cubic BaMn4InO7 [F-43m] / MACE-MPA-0 (machine-learned potential) (remark: without LO-TO splitting) / top optical phonon 523 cm-1
rhombohedral Ge2STe [R3m] / GGA-PBEsol (remark: without LO-TO splitting) / top optical phonon 207 cm-1
tetragonal Ti2In3 [P4/m] / MACE-MPA-0 (machine-learned potential) (remark: without LO-TO splitting) / top optical phonon 202 cm-1
hexagonal Mo4CuGeC2 [P-6m2] / HSE (remark: without LO-TO splitting) / top optical phonon 628 cm-1
triclinic Cs2SnO2 [P-1] / MACE-MPA-0 (machine-learned potential) (remark: without LO-TO splitting) / top optical phonon 509 cm-1
Sn5S3Se2 [Immm] / PET-MAD-S 1.6 (machine-learned potential) (remark: without LO-TO splitting) / top optical phonon 192 cm-1
rhombohedral Cu3TeO3F3 [R3] / SevenNet-0 (machine-learned potential) (remark: without LO-TO splitting) / top optical phonon 496 cm-1
tetragonal AuH4WNTe4 [I-4] / rev-vdW-DF2 (remark: without LO-TO splitting) / top optical phonon 3195 cm-1
trigonal Sr2In6Pb [P-3m1] / GGA-PBEsol (remark: without LO-TO splitting) / top optical phonon 144 cm-1
Ni2Au [P-3m1] / PET-OMat-S (machine-learned potential) (remark: without LO-TO splitting) / top optical phonon 254 cm-1
monoclinic K2PbCl4 [C2/m] / r²SCAN (remark: without LO-TO splitting) / top optical phonon 222 cm-1
CaSO [Imm2] / r²SCAN+D3(BJ)-ATM (remark: without LO-TO splitting) / top optical phonon 741 cm-1